DFT results

BeO(0001)A/rhombohedral MoS2(0001) by r²SCAN+rVV10 → W_sep 0.377 J m-2, shortest interatomic distance across the interface 3.02 Å, interfacial dipole energy 0.0747 eV
Pm-3m CoGa(110) on Fm-3m PbS(100) by r²SCAN+rVV10 (remark: this method failed a lab check: work of separation) → W_sep 1.15 J m-2
CdSnAs2(110)/Cs2TeCl6(110) by r²SCAN+rVV10 → W_sep 0.218 J m-2, shortest interatomic distance across the interface 2.42 Å, interfacial dipole energy 0.408 eV
Ca4As2O(001)/SnO2(110), coincidence cell 2 by r²SCAN+rVV10 → W_sep 1.20 J m-2, shortest interatomic distance across the interface 2.24 Å, interfacial dipole energy -2.10 eV
F-43m GaP(111)B on P41212 TeO2(110) by r²SCAN+rVV10 → W_sep 1.20 J m-2, shortest interatomic distance across the interface 1.83 Å, interfacial dipole energy 0.784 eV
fluorite-structured CaF2(111) covered by La(111) by r²SCAN+rVV10 (remark: this method failed a lab check: a work of adhesion's change between two substrates) → W_sep 0.670 J m-2, work of adhesion (capped at twice the metal surface energy) 0.672 J m-2, contact angle θ 102 deg
V3Ge(100)/cubic TaN(100) by r²SCAN+rVV10 → W_sep 3.22 J m-2, shortest interatomic distance across the interface 1.94 Å, contact potential difference Φ(V3Ge) − Φ(TaN) 0.678 eV
Y6WO12(11-20)/hexagonal MoS2(0001) by r²SCAN+rVV10 → W_sep 0.455 J m-2, shortest interatomic distance across the interface 2.92 Å, interfacial dipole energy -0.564 eV
R-3m Sr3P2O8(0001) on P4/nmm BiOCl(001) by r²SCAN+rVV10 → W_sep 0.274 J m-2, shortest interatomic distance across the interface 3.17 Å, interfacial dipole energy -0.220 eV
SiGe(110)/Rb2ZnCl4(001) by r²SCAN+rVV10 → W_sep 0.291 J m-2, shortest interatomic distance across the interface 2.35 Å, interfacial dipole energy 1.70 eV
Pmc21 AlInN2(100) [wurtzite (11-20)] on C2/c BiO2(100) by r²SCAN+rVV10 → W_sep 1.34 J m-2, shortest interatomic distance across the interface 1.72 Å, interfacial dipole energy 1.70 eV
YScO3(100)/Na2PtO2(001) by r²SCAN+rVV10 → W_sep 0.950 J m-2, shortest interatomic distance across the interface 2.19 Å, interfacial dipole energy 1.78 eV